First-principles data

formula & system & theory & remark & result \\
\hline
an O dangling bond (backed by one Si) with added F near the interface of SiO2 on Si(001) & 4.0 Å into the amorphous SiO2 from interface 1 & HSE & one site in one model; the passivant doesn't stay bonded at the defect; the defect moves or rebonds away from this site & total spin magnetisation in charge state -2 0.00 Bohr magnetons; distance from the F atom to its nearest bonded neighbor, Si, in the -2 charge state 1.669 angstrom; intrinsic atomic orbital charge, F atom, q = -2 -0.61 e \\
O atom in an interstitial position near the boundary between monoclinic HfO2(001) and amorphous SiO2 & 0.1 Å inside a-SiO2 from interface 2, Si coordination number 2 (q = 0) and 2 (q = -2) & HSE & one site in one model; the defect moves or rebonds away from this site; its depth differs with its charge & total spin magnetisation in charge state -1 1 Bohr magnetons; distance from the O atom to its nearest bonded neighbor, Si, in the -1 charge state 1.607 angstrom; intrinsic atomic orbital charge, O atom, q = -1 -0.91 e; Hirshfeld spin moment of the O atom carrying the most spin, charge state -1 0.89 Bohr magnetons \\
nitrogen on the oxygen site near the interface of a-SiO2 on a-InGaZnO4 & at a depth of 6.5 Å in amorphous InGaZnO4 from interface 1, with 1 Ga, 1 In and 1 Zn nearest neighbors & HSE & one site in one model & total spin magnetisation in charge state +5 0.00 Bohr magnetons; distance from the N atom to its nearest bonded neighbor, O, in the +5 charge state 1.222 angstrom; intrinsic atomic orbital charge, N atom, q = +5 0.37 e \\
O vacancy with 2 N in place of 2 O beside it near the interface of amorphous ZrO2 on amorphous Al2O3 & 0.1 Å into the a-Al2O3 from interface 1 & HSE & one site in one model & total spin magnetisation in charge state -2 0.00 Bohr magnetons \\
an adatom of Ga on free-standing monolayer 2H-WS2 & - & HSE & a carrier spreads over the cell; such sites, shapes and spins missed their lab check & total spin moment, charge state 0 1 Bohr magnetons; nearest-neighbor distance of the Ga atom (to S) in the 0 charge state 2.71 angstrom; height of gallium above the surface atomic plane of the 2D layer (charge state 0) 1.96 angstrom; Bader charge of Ga for the defect in charge state 0 0.71 e \\
a C dangling bond (backed by three Si) with Al in place of the C near the interface of SiO2 on the polar faces of 4H-SiC & 0.9 Å into the 4H-SiC from interface 2, the C face, (000-1), of 4H-SiC against SiO2 & HSE & one site in one model; its depth differs with its charge & total spin magnetisation in charge state +4 0.00 Bohr magnetons; distance from the Al atom to its nearest bonded neighbor, O, in the +4 charge state 1.765 angstrom; intrinsic atomic orbital charge, Al atom, q = +4 1.50 e \\
missing sulfur atom with 2 added fluorine atoms near the monolayer-MoS2/amorphous-HfO2 interface & distance to interface 1 = 1.5 Å, in 1L-MoS2 & HSE06+D3(BJ) & one site in one model & total spin magnetisation in charge state -3 1 Bohr magnetons; Hirshfeld spin moment of the Mo atom carrying the most spin, charge state -3 0.62 Bohr magnetons \\
C on Ga's site with added H near the interface of Si3N4 on the polar faces of GaN & 3.7 Å deep in GaN, interface 1, Ga-face (0001) GaN/Si3N4 & HSE & one site in one model; the passivant doesn't stay bonded at the defect & total spin magnetisation in charge state +2 0.00 Bohr magnetons \\